Calculated properties

r²SCAN on r²SCAN+rVV10 geometries run on Br-doped 2H-WSe₂ (P63/mmc, 6.25% of Se sites substituted, 2.0×10²¹ cm⁻³), bulk layered crystal, periodic array of neutral dopants, at the undoped r2SCAN+rVV10 lattice (remark: the same calculation in HSE06 missed its lab check) finished: Δm*_opt/m*_opt due to SOC (rigid-band undoped host, same electron count) = 14 %
DFT-r2SCAN run on Te-doped BAs (F-43m, 6.25% of As sites substituted, 2.3×10²¹ cm⁻³), periodic array of neutral dopants, at the undoped r2SCAN lattice (remark: the same calculation in HSE06 missed its lab check) finished: Δm*_opt/m*_opt due to SOC (rigid-band undoped host, same electron count) = 0.0 %
DFT-r2SCAN run on InN (P63mc) with Si on 1.39% of the In sites (4.5×10²⁰ cm⁻³), periodic array of neutral dopants, at the undoped r2SCAN lattice (remark: the same calculation in HSE06 missed its lab check) finished: Δm*_opt/m*_opt due to SOC (rigid-band undoped host, same electron count) = 0.0 %